First-principles data

[optB88-vdW//r2SCAN+rVV10] clean ruthenium (0001) surface, reaction [C4H7O]* + Ru(tmm)(CO)3 → [C4H7O]Ru(tmm)(CO)2* + CO (Ru(tmm)(CO)3 = tricarbonyl(trimethylenemethane)ruthenium) at a full inhibitor layer of butanal (bound by butanal → C4H7O* + ½ H2; 3.8 per nm²), less one molecule per cell,, 1.57 nm² of surface per supercell (remark: not checked against measurements; the separated products may be too high): reaction energy between isolated reactants and isolated products = 0.04 eV
[rev-vdW-DF2] conversion of the ring species cyclo[C(CHCH₃)CHCHCHCH]* to cyclo[C(CCH₃)CHCHCHCH]* with release of H* onto Al/Ni-terminated NiAl(110) (remark: not checked against measurements): surface reaction energy ΔE, each adsorbate in its own cell = 0.55 eV